rhombohedral Ca2RhIr3 (space group No. 166) / r2SCAN meta-GGA / ⟨V_Bader⟩(Ca): 12.2 Å^3 / ⟨V_Bader⟩(Rh): 18.9 Å^3 / ⟨V_Bader⟩(Ir): 21.0 Å^3
monoclinic LaSc3S6 (space group No. 11) / r2SCAN meta-GGA / ⟨V_Bader⟩(La): 19.8 Å^3 / ⟨V_Bader⟩(Sc): 10.3 Å^3 / ⟨V_Bader⟩(S): 26.9 Å^3
tetragonal MnPaGe2O8 (space group No. 119) / r2SCAN+U / ⟨V_Bader⟩(Mn): 8.6 Å^3 / ⟨V_Bader⟩(Pa): 14.2 Å^3 / ⟨V_Bader⟩(Ge): 8.0 Å^3 / ⟨V_Bader⟩(O): 13.5 Å^3
hexagonal CeRu3Si2 (space group No. 191) / r2SCAN meta-GGA / ⟨V_Bader⟩(Ce): 19.6 Å^3 / ⟨V_Bader⟩(Ru): 18.4 Å^3 / ⟨V_Bader⟩(Si): 11.4 Å^3
tetragonal Fr4O5Te (space group No. 79) / r2SCAN+rVV10 / ⟨V_Bader⟩(Fr): 37.3 Å^3 / ⟨V_Bader⟩(O): 16.8 Å^3 / ⟨V_Bader⟩(Te): 11.7 Å^3
NiRh6Al5 (space group Cmmm) / r2SCAN meta-GGA / ⟨V_Bader⟩(Ni): 10.5 Å^3 / ⟨V_Bader⟩(Rh): 20.2 Å^3 / ⟨V_Bader⟩(Al): 5.0 Å^3
C6H10N8S2 (space group C2/c) / r2SCAN+rVV10 / ⟨V_Bader⟩(C): 8.5 Å^3 / ⟨V_Bader⟩(H): 5.9 Å^3 / ⟨V_Bader⟩(N): 12.5 Å^3 / ⟨V_Bader⟩(S): 25.0 Å^3
monoclinic Y2PtGe2 (space group No. 12) / r2SCAN meta-GGA / ⟨V_Bader⟩(Y): 16.0 Å^3 / ⟨V_Bader⟩(Pt): 25.6 Å^3 / ⟨V_Bader⟩(Ge): 23.4 Å^3
monoclinic Cs3YF6 (space group No. 14) / r2SCAN meta-GGA / ⟨V_Bader⟩(Cs): 37.2 Å^3 / ⟨V_Bader⟩(Y): 12.3 Å^3 / ⟨V_Bader⟩(F): 18.7 Å^3
trigonal InRhSbO6 (space group No. 163) / r2SCAN meta-GGA / ⟨V_Bader⟩(In): 11.9 Å^3 / ⟨V_Bader⟩(Rh): 10.8 Å^3 / ⟨V_Bader⟩(Sb): 9.0 Å^3 / ⟨V_Bader⟩(O): 12.3 Å^3
orthorhombic LaYAuSi3 (space group No. 69) / r2SCAN meta-GGA / ⟨V_Bader⟩(La): 21.8 Å^3 / ⟨V_Bader⟩(Y): 16.5 Å^3 / ⟨V_Bader⟩(Au): 28.0 Å^3 / ⟨V_Bader⟩(Si): 20.3 Å^3
orthorhombic La3Ga3Al2 (space group No. 63) / r2SCAN meta-GGA / ⟨V_Bader⟩(La): 25.6 Å^3 / ⟨V_Bader⟩(Ga): 28.8 Å^3 / ⟨V_Bader⟩(Al): 16.8 Å^3
hexagonal Dy5Ge3C (space group No. 193) / r2SCAN meta-GGA / ⟨V_Bader⟩(Dy): 17.5 Å^3 / ⟨V_Bader⟩(Ge): 32.0 Å^3 / ⟨V_Bader⟩(C): 17.0 Å^3
CdTeO4 (space group P2/c) / r2SCAN meta-GGA / ⟨V_Bader⟩(Cd): 13.9 Å^3 / ⟨V_Bader⟩(Te): 9.0 Å^3 / ⟨V_Bader⟩(O): 13.4 Å^3
monoclinic Sc8NiSn2 (space group No. 12) / r2SCAN meta-GGA / ⟨V_Bader⟩(Sc): 15.6 Å^3 / ⟨V_Bader⟩(Ni): 34.8 Å^3 / ⟨V_Bader⟩(Sn): 41.9 Å^3
tetragonal Mg2RuPt9 (space group No. 123) / r2SCAN meta-GGA / ⟨V_Bader⟩(Mg): 4.9 Å^3 / ⟨V_Bader⟩(Ru): 13.2 Å^3 / ⟨V_Bader⟩(Pt): 17.6 Å^3
orthorhombic SrPd5Si3 (space group No. 63) / r2SCAN meta-GGA / ⟨V_Bader⟩(Sr): 19.2 Å^3 / ⟨V_Bader⟩(Pd): 18.8 Å^3 / ⟨V_Bader⟩(Si): 14.2 Å^3
Ba2Au2In (space group Cmmm) / r2SCAN meta-GGA / ⟨V_Bader⟩(Ba): 28.2 Å^3 / ⟨V_Bader⟩(Au): 30.9 Å^3 / ⟨V_Bader⟩(In): 40.7 Å^3
tetragonal TbFe2B2 (space group No. 139) / r2SCAN meta-GGA / ⟨V_Bader⟩(Tb): 15.2 Å^3 / ⟨V_Bader⟩(Fe): 10.9 Å^3 / ⟨V_Bader⟩(B): 11.8 Å^3
monoclinic LiCo2P3O10 (space group No. 11) / r2SCAN+U / ⟨V_Bader⟩(Li): 3.5 Å^3 / ⟨V_Bader⟩(Co): 9.4 Å^3 / ⟨V_Bader⟩(P): 2.8 Å^3 / ⟨V_Bader⟩(O): 14.3 Å^3
NiP2O7 (space group R-3) / r2SCAN+U / ⟨V_Bader⟩(Ni): 6.5 Å^3 / ⟨V_Bader⟩(P): 2.8 Å^3 / ⟨V_Bader⟩(O): 14.0 Å^3
triclinic TlMnBr4 (space group No. 2) / r2SCAN+U+rVV10 / ⟨V_Bader⟩(Tl): 32.9 Å^3 / ⟨V_Bader⟩(Mn): 11.1 Å^3 / ⟨V_Bader⟩(Br): 34.1 Å^3
rhombohedral ScPd3Au3 (space group No. 148) / r2SCAN meta-GGA / ⟨V_Bader⟩(Sc): 10.1 Å^3 / ⟨V_Bader⟩(Pd): 16.6 Å^3 / ⟨V_Bader⟩(Au): 18.8 Å^3
monoclinic MgMn2AsO4 (space group No. 15) / r2SCAN+U / ⟨V_Bader⟩(Mg): 5.2 Å^3 / ⟨V_Bader⟩(Mn): 9.9 Å^3 / ⟨V_Bader⟩(As): 15.2 Å^3 / ⟨V_Bader⟩(O): 13.1 Å^3